PBE+D3(BJ) gives SnSSe in P2₁/m, No. 11 ((100) in-plane biaxial strain of -1.6%) a calculated smallest direct gap of 0.772 eV.
PBE gives FeNiLuO₄ in R3m, No. 160 ((0001) in-plane biaxial strain of +2.4%) (remark: doubtful) a net magnetic moment of 0.74 μB/atom.
r2SCAN predicts that InPO4 in Pnma (remark: doubtful) has a hole mass (harmonic mean over directions) of 2.190 m_e.
PBE predicts that NiFeMn₂ in P4/mmm, No. 123 has a density of states at the Fermi level of 0.930 states/eV per atom, a mean Fermi velocity of 2.463 10⁵ m/s, a spin polarisation near the Fermi level of 25.82 % and a largest spin moment on one atom of 2.852 μB.
PBE gives a sheet of HfSn2Te3S2Se (-1% biaxial strain in its plane) a calculated band gap of 0.00 eV.
r2SCAN predicts that ZnMgO₂ in P3m1, No. 156 ((0001) in-plane biaxial strain of +1%) has an energy relative to the unstrained cell of 1.477 meV/atom and a mean in-plane stress, positive in tension of 1.973 GPa.
MACE-MPA-0 (machine-learned potential) gives rock-salt silver monochloride ((111) plane strained biaxially by -3%, remaining dimensions unchanged) an energy relative to the unstrained cell of 11.83 meV/atom and a mean in-plane stress, positive in tension of -3.010 GPa.
GW (G0W0 from LDA) gives tetragonal PbTiO3 in P4mm (-2% biaxial strain in the (001) plane) a calculated band gap of 3.56 eV.
PBE gives CoCr₂MoB₃ in Cmcm, No. 63 a largest spin moment on one atom of 0.000 μB.
MACE-MPA-0 (machine-learned potential) gives rock-salt cadmium monoxide a bulk modulus of 123 GPa. When it is measured, the bulk modulus is 148 GPa (halite, static compression).
PBEsol gives Al₃ScO₆ in R3, No. 146 (remark: doubtful) a hole mass (harmonic mean over directions) of 1.055 m_e.
PBEsol gives Mg₂SeS in P6₃mc, No. 186 a density of 2.731 g/cm³, a mean distance to the nearest neighbour of 2.476 Å, a lattice constant a of 4.109 Å, a lattice constant c of 13.27 Å and a mean distance from the Mg site to its 4 nearest neighbours of 2.509 Å.
PBEsol predicts that AlCeSrO₄ in I4mm, No. 107 has a volume of 12.2 Å³/atom.
LDA predicts that AlGaN₂ in R3̄m, No. 166 has a formation energy of -0.98 eV/atom.
MACE-MPA-0 (machine-learned potential) gives ZrNbSr₂O₆ in P4/mmm, No. 123 (remark: without LO-TO splitting) a highest zone-center phonon frequency of 653 cm-1.
PBE+D3 predicts that CdHgS2 in P-4m2 (remark: without LO-TO splitting) has a highest zone-center phonon frequency of 295 cm-1.
vdW-DF-C09 predicts that indium oxide fluoride in Fddd, No. 70 has a lowest optical phonon at the zone centre (negative if imaginary) of -93.55 cm⁻¹.
PBEsol predicts that CuTlO in P4₃22, No. 95 has a mean electron effective mass of 0.66 m_e.
PET-OMat-S+D3(BJ) (machine-learned potential) gives AlInSc₆N₈ in Pmmm, No. 47 (+0.75% strain applied along the [100] axis) a volume of 11.1 Å³/atom.
MACE-MPA-0+D3(BJ) (machine-learned potential) gives In3Al2As5 in Cm (+3% biaxial strain in the (100) plane) a volume of 26.9 Å³/atom.
rev-vdW-DF2 gives PbGaTe in R3̄m, No. 166 ((0001) in-plane biaxial strain of -1.5%) a lattice constant a of 3.902 Å, a lattice constant c of 43.12 Å, a density of 7.087 g/cm³, a mean distance to the nearest neighbour of 2.730 Å, a shortest distance from Ga to its first shell of neighbours of 2.660 Å and a longest distance from Ga to its first shell of neighbours of 2.870 Å.
PET-OMat-S (machine-learned potential) gives RuZrWN₃ in P6̄, No. 174 (remark: without LO-TO splitting) a highest zone-center phonon frequency of 654 cm-1.
PBE predicts that a free-standing 2D crystal of TiSeTe has a density of states within about 0.2 eV of the Fermi level of 0.402 states/eV per atom and a mean in-plane Young's modulus of the sheet of 49.84 N/m.
PBE gives Mo2S3Te in Ima2 (on the lattice of Sn2S3Te) a mean distance to the nearest neighbour of 2.450 Å and a mean distance from the Mo site to its 6 nearest neighbours of 2.609 Å.